DFT results

Formula & Symmetry & Method & Remark & Formation energy from the elements [eV/atom] \\
\hline
MgCd3SSeTe2 & Pmm2 & LAK & doubtful: it includes the strain energy of another functional's geometry & -0.83 \\
Ga₂Al₃AsSb₄ & #160 & PBEsol+D3 & doubtful: it includes the strain energy of another functional's geometry & -0.15 \\
Zn₂HfGeO₆ & #146 & MACE-MPA-0 (machine-learned potential) & - & -2.22 \\
SrAg₂ & #74 & MACE-MPA-0 (machine-learned potential) & - & -0.31 \\
Ni₃PtGeSi₃ & #6 & RPBE & doubtful: it includes the strain energy of another functional's geometry & -0.45 \\
PdCuSiGe₃ & #160 & r2SCAN+rVV10 & - & 0.04 \\
Sr₂HfTiO₆ & #225 & PBEsol & - & -3.38 \\
YSi2TaO8 & I-4 & PBEsol & - & -3.04 \\
MnFe2Co4Ni5 & Pmmm & LDA & doubtful: it includes the strain energy of another functional's geometry & 0.01 \\
WRuN & P4/nmm & r2SCAN & - & -0.07 \\
HgBrI & P-4m2 & PBE+D3(BJ) & - & -0.59 \\
Gd₂Bi₄O₈ICl & #139 & MACE-MPA-0 (machine-learned potential) & - & -2.12 \\